DFT results

## RbMg2AsS (I-4m2, #119)
PBE+D3(BJ)+U results
elastic stiffness constant C$_{11}$: 53.60 GPa
elastic stiffness constant C$_{12}$: 26.91 GPa
elastic stiffness constant C$_{13}$: 17.70 GPa
elastic stiffness constant C$_{33}$: 75.11 GPa
elastic stiffness constant C$_{44}$: -2.18 GPa

## ordered In$_{0.5}$Ga$_{0.5}$S (No. 187), with the lattice vectors of InGaSe$_{2}$
SevenNet-0+D3(BJ) (machine-learned potential) results
elastic stiffness constant C$_{11}$: 54.19 GPa
elastic stiffness constant C$_{12}$: 15.34 GPa
elastic stiffness constant C$_{13}$: -2.18 GPa
elastic stiffness constant C$_{33}$: -1.20 GPa
elastic stiffness constant C$_{44}$: 4.05 GPa

## Au$_{2}$ReCl$_{6}$ (No. 148)
rVV10 results
remark: not the ground state
elastic stiffness constant C$_{11}$: 30.55 GPa
elastic stiffness constant C$_{12}$: 30.84 GPa
elastic stiffness constant C$_{13}$: 14.41 GPa
elastic stiffness constant C$_{33}$: 37.25 GPa
elastic stiffness constant C$_{44}$: 5.65 GPa
largest single-site spin moment (m$_{max}$): 1.681 μB

## La$_{3}$BaP$_{3}$S (No. 187)
PET-OMat-S (machine-learned potential) results
elastic stiffness constant C$_{11}$: 52.48 GPa
elastic stiffness constant C$_{12}$: 74.32 GPa
elastic stiffness constant C$_{13}$: 16.30 GPa
elastic stiffness constant C$_{33}$: 82.47 GPa
elastic stiffness constant C$_{44}$: 18.51 GPa

## HgPbSeTe (No. 160)
PBE results
elastic stiffness constant C$_{11}$: 35.91 GPa
elastic stiffness constant C$_{12}$: 29.87 GPa
elastic stiffness constant C$_{13}$: 27.91 GPa
elastic stiffness constant C$_{33}$: 35.01 GPa
elastic stiffness constant C$_{44}$: -2.60 GPa

## Bi$_{2}$PbHg (No. 123)
PET-OMat-S (machine-learned potential) results
elastic stiffness constant C$_{11}$: 48.24 GPa
elastic stiffness constant C$_{12}$: 51.53 GPa
elastic stiffness constant C$_{13}$: 35.22 GPa
elastic stiffness constant C$_{33}$: 65.77 GPa
elastic stiffness constant C$_{44}$: 5.66 GPa

## HfNbO4 (hafnium niobium oxide) (P-4m2, #115)
MACE-MPA-0 (machine-learned potential) results
elastic stiffness constant C$_{11}$: 354.8 GPa
elastic stiffness constant C$_{12}$: 249.4 GPa
elastic stiffness constant C$_{13}$: 90.15 GPa
elastic stiffness constant C$_{33}$: 287.3 GPa
elastic stiffness constant C$_{44}$: -53.17 GPa

## Hg$_{5}$Ca (No. 216)
PET-MAD-S 1.6 (machine-learned potential) results
elastic stiffness constant C$_{11}$: 33.63 GPa
elastic stiffness constant C$_{12}$: 36.57 GPa
elastic stiffness constant C$_{44}$: -8.28 GPa

## SnBi$_{2}$PbO$_{6}$ (No. 146)
MACE-MPA-0+D3(BJ) (machine-learned potential) results
elastic stiffness constant C$_{11}$: 136.0 GPa
elastic stiffness constant C$_{12}$: 127.5 GPa
elastic stiffness constant C$_{13}$: 59.74 GPa
elastic stiffness constant C$_{33}$: 69.58 GPa
elastic stiffness constant C$_{44}$: 26.43 GPa

## ordered Hg$_{0.5}$Zn$_{0.5}$Al$_{3}$ (No. 123)
PET-OMat-S (machine-learned potential) results
elastic stiffness constant C$_{11}$: 93.83 GPa
elastic stiffness constant C$_{12}$: 55.43 GPa
elastic stiffness constant C$_{13}$: 50.61 GPa
elastic stiffness constant C$_{33}$: 91.08 GPa
elastic stiffness constant C$_{44}$: -13.20 GPa

## PbMgSe$_{2}$ (No. 156)
PET-OMat-S (machine-learned potential) results
remark: doubtful: the cell is unstable against strain in DFT
elastic stiffness constant C$_{11}$: 43.38 GPa
elastic stiffness constant C$_{12}$: 24.01 GPa
elastic stiffness constant C$_{13}$: 26.21 GPa
elastic stiffness constant C$_{33}$: 51.05 GPa
elastic stiffness constant C$_{44}$: -5.38 GPa

## SnAg$_{2}$Au (No. 156)
PET-OMat-S (machine-learned potential) results
elastic stiffness constant C$_{11}$: 78.74 GPa
elastic stiffness constant C$_{12}$: 77.19 GPa
elastic stiffness constant C$_{13}$: 61.73 GPa
elastic stiffness constant C$_{33}$: 128.6 GPa
elastic stiffness constant C$_{44}$: 7.39 GPa

## CuMgPI (No. 123), with the lattice vectors of MgCuPBr
PET-OMat-S (machine-learned potential) results
elastic stiffness constant C$_{11}$: 105.4 GPa
elastic stiffness constant C$_{12}$: 112.0 GPa
elastic stiffness constant C$_{13}$: 50.54 GPa
elastic stiffness constant C$_{33}$: 243.1 GPa
elastic stiffness constant C$_{44}$: 19.52 GPa

## fcc Nb
WC results
remark: doubtful: the cell is unstable against strain in DFT
elastic stiffness constant C$_{11}$: -15.66 GPa
elastic stiffness constant C$_{12}$: 275.0 GPa
elastic stiffness constant C$_{44}$: -61.23 GPa

## GaLiF$_{4}$ (No. 166)
PET-MAD-S 1.6+D3(BJ) (machine-learned potential) results
elastic stiffness constant C$_{11}$: 122.4 GPa
elastic stiffness constant C$_{12}$: 105.4 GPa
elastic stiffness constant C$_{13}$: 58.65 GPa
elastic stiffness constant C$_{33}$: 107.3 GPa
elastic stiffness constant C$_{44}$: 50.78 GPa

## BiCuLi (No. 216)
PET-OMat-S (machine-learned potential) results
elastic stiffness constant C$_{11}$: 37.58 GPa
elastic stiffness constant C$_{12}$: 44.32 GPa
elastic stiffness constant C$_{44}$: -17.72 GPa

## Ca2ZnAs2 (I4/mmm)
PBEsol+D3(BJ) results
remark: doubtful: the cell is unstable against strain in DFT
elastic stiffness constant C$_{11}$: 85.92 GPa
elastic stiffness constant C$_{12}$: 42.57 GPa
elastic stiffness constant C$_{13}$: 0.15 GPa
elastic stiffness constant C$_{33}$: 92.91 GPa
elastic stiffness constant C$_{44}$: -100.8 GPa

## LuScLa$_{2}$O$_{6}$ (No. 156)
SevenNet-0 (machine-learned potential) results
elastic stiffness constant C$_{11}$: 151.3 GPa
elastic stiffness constant C$_{12}$: 160.9 GPa
elastic stiffness constant C$_{13}$: 63.46 GPa
elastic stiffness constant C$_{33}$: 121.4 GPa
elastic stiffness constant C$_{44}$: 41.58 GPa

## zinc-blende PbTe (No. 216)
revPBE+D3(BJ) results
remark: doubtful: the cell is unstable against strain in DFT
elastic stiffness constant C$_{11}$: 37.55 GPa
elastic stiffness constant C$_{12}$: 39.20 GPa
elastic stiffness constant C$_{44}$: -11.49 GPa

## BiCuTe$_{2}$ (No. 160)
PET-OMat-S (machine-learned potential) results
elastic stiffness constant C$_{11}$: 40.42 GPa
elastic stiffness constant C$_{12}$: 29.77 GPa
elastic stiffness constant C$_{13}$: 29.11 GPa
elastic stiffness constant C$_{33}$: 61.42 GPa
elastic stiffness constant C$_{44}$: -8.10 GPa

## PbGeCO (P3m1)
rev-vdW-DF2 results
remark: doubtful: the cell is unstable against strain in DFT
elastic stiffness constant C$_{11}$: 197.2 GPa
elastic stiffness constant C$_{12}$: 53.41 GPa
elastic stiffness constant C$_{13}$: 17.08 GPa
elastic stiffness constant C$_{33}$: 69.19 GPa
elastic stiffness constant C$_{44}$: -179.3 GPa

## LiBr$_{2}$F (No. 123)
PBEsol results
remark: doubtful: the cell is unstable against strain in DFT
elastic stiffness constant C$_{11}$: 67.83 GPa
elastic stiffness constant C$_{12}$: -9.83 GPa
elastic stiffness constant C$_{13}$: 9.42 GPa
elastic stiffness constant C$_{33}$: 110.7 GPa
elastic stiffness constant C$_{44}$: -10.72 GPa

## Na$_{2}$O (No. 224)
PBEsol results
elastic stiffness constant C$_{11}$: 27.74 GPa
elastic stiffness constant C$_{12}$: 32.20 GPa
elastic stiffness constant C$_{44}$: 14.30 GPa

## Sn$_{2}$CuAgNi$_{4}$ (No. 160)
PET-OMat-S (machine-learned potential) results
elastic stiffness constant C$_{11}$: 201.8 GPa
elastic stiffness constant C$_{12}$: 118.6 GPa
elastic stiffness constant C$_{13}$: 96.58 GPa
elastic stiffness constant C$_{33}$: 203.6 GPa
elastic stiffness constant C$_{44}$: 13.37 GPa